1. Si hopping along O-Sn(for Si⁴⁺)-O at a Si(110)/SiO2 interface, model B (around 9: Si-O-Si 130° and 122°): r2SCAN (VASP, relaxed, arrangements: 3, force limit: 0.015, spin orbit: False) reaction energy of the hop -2.32 eV
2. silicon contacted by amorphous Ti$_{0.50}$Si$_{0.50}$ (sample 15) with Sn in place of Si at site 4 of plane 3 (4 neighboring Si atoms): HSE06 + SOC dopant segregation energy referenced to the bulk -0.11 eV, electron SBH shift -0.02 eV
3. oxygen adsorbed on Ta(110) after dosing 1000 L O$_{2}$ at 400 K: kinetic Monte Carlo on PET-MAD (a learned potential) coverage of adsorbed oxygen 0.94 ML
4. silicon contacted by amorphous Co$_{0.50}$Si$_{0.50}$ (sample 3) with Al in place of Si at site 4 of plane 3 (4 neighboring Si atoms): HSE06 + SOC dopant segregation energy referenced to the bulk -0.51 eV, electron SBH shift 0.560 eV
5. silicon contacted by amorphous Ti$_{0.50}$Si$_{0.50}$ (sample 9) with Ga in place of Si at site 4 of plane 4 (4 neighboring Si atoms): r2SCAN (our DFT code, unrelaxed, k points: 4) dopant segregation energy referenced to the bulk -0.92 eV, electron SBH shift 0.542 eV
6. oxygen adsorbed on Pd(111) after dosing 1 L O$_{2}$ at 450 K: the mean of r2SCAN and BEEF-vdW adsorption energy of the last-adsorbed oxygen atoms -1.41 eV, average O adsorption energy -1.42 eV
7. O$_{2}$ on Re(0001) precovered with 1/4 ML O: the mean of r2SCAN and BEEF-vdW O$_{2}$ dissociation barrier 0.00 eV, dissociative adsorption energy of O$_{2}$ -6.50 eV
8. oxygen adsorbed on +2%-strained Rh(111) with a subsurface Ir layer: the mean of r2SCAN and BEEF-vdW adsorption energy of atomic oxygen at 1/4 monolayer coverage -1.99 eV, energy of interchanging the first and second layers of the O-covered surface 0.24 eV/atom
9. oxygen on a monolayer of Ag on Ir(111) at +2.3% strain: the mean of r2SCAN and BEEF-vdW adsorption energy of atomic oxygen at 1/4 monolayer coverage -0.27 eV, energy of interchanging the first and second layers of the O-covered surface -0.21 eV/atom
10. As hop across Si-O-Si unit no. 12 (129°), along Si(IV)-O-Si(IV), in SiO$_{2}$ glass (model A): hybrid DFT (HSE06) defect formation energy relative to the atom in c-Si 2.70 eV
11. the insertion of SnHF into H3Si-F: CCSD(T) at the basis limit E$_{bind}$ of the complex 34.82 kJ/mol, activation barrier for insertion 103.57 kJ/mol, net energy change from reactants to products 13.63 kJ/mol
12. Ga-for-Ge substitution at site 3 in plane 1 of the a-Ti$_{0.33}$(Si,Ge)0.67-on-Si$_{0.5}$Ge$_{0.5}$ contact (coordination 1 Ti + 2 Ge + 1 Si, sample 2): r2SCAN (our DFT code, on VASP's structure, k points: 4) dopant segregation energy referenced to the bulk -0.16 eV, electron SBH shift 0.124 eV
13. O adsorbed on monolayer Pd on Pt(111) after exposure to 10 L of O$_{2}$ at 450 K: BEEF-vdW (VASP) adsorption energy of the last-adsorbed oxygen atoms -1.06 eV, average O adsorption energy -1.06 eV
14. Σ19(331) GB of Ir decorated with O in interstice 1: r2SCAN (our DFT code, on a learned potential's structure) area-specific resistance (ASR) 0.719 fΩ m²
15. (11$\bar{2}$4) grain boundary in ruthenium doped interstitially with sulfur at position 1: r2SCAN (CP2K, on a learned potential's structure, mesh ang: 28, transmission mesh ang: 130) area-specific resistance (ASR) 0.653 fΩ m²
16. H$_{3}$Si–SH bond insertion by Si(NH$_{2}$)(SiH$_{3}$): HSE06 (Psi4) activation barrier for insertion 7.09 kJ/mol
17. HF attack at the F$_{2}$Si site of the fluorine-terminated Si$_{2}$O$_{2}$ ring: MP2 (PySCF) activation energy E$_{a}$ 0.487 eV
18. a Σ17(410) grain boundary in Cu with S in hole 1: r2SCAN (our DFT code, on a learned potential's structure) area-specific resistance (ASR) 0.703 fΩ m²
19. silicon contacted by amorphous Ti$_{0.50}$Si$_{0.50}$ (sample 14) with S in place of Si at site 1 of plane 2 (4 neighboring Si atoms): DFT (r2SCAN) excess volume introduced by the dopant -10.4 Å³, energy retained once the dopant has been removed 0.00047 eV, magnitude of the irreversible volume change left after dopant removal 0.36 Å³
20. Pb diffusion via Si⁰–Ge–O (substitutional Ge on the Si²⁺ site) at the SiO$_{2}$/Si(001) interface (model A, entry 3, d(Si–Si) = 2.40 Å, ∠Si–O–Si = 126°) at strain ε = +2.5%: hybrid DFT (HSE06) reaction energy of the hop -1.53 eV
21. B for Si in plane 2 (site 4, with 2 Hf and 4 Si as neighbours) at a contact of amorphous Hf0.50Si0.50 on Si, sample 3: DFT (r2SCAN) excess volume introduced by the dopant -15.5 Å³, energy retained once the dopant has been removed 0.00091 eV, magnitude of the irreversible volume change left after dopant removal 0.21 Å³
22. Rh Σ5(210) GB with F substituting for Rh at the expanded site: r2SCAN (our DFT code, on a learned potential's structure) area-specific resistance (ASR) 0.6 fΩ m²
23. silicon contacted by amorphous Ni$_{0.50}$Si$_{0.50}$ (sample 4) with S in place of Si at site 2 of plane 2 (4 neighboring Si atoms): HSE06 + SOC dopant segregation energy referenced to the bulk -1.80 eV, electron SBH shift -0.645 eV
24. Si⁰ → Si³⁺ → O pathway for H diffusion at the +1.0% strained Si(110)–SiO$_{2}$ interface (model H, entry 52, Si–Si = 2.31 Å, Si–O–Si = 146°, charge state +1): HSE06 (VASP, on relaxed structures, arrangements: 3) reaction energy of the hop 0.230 eV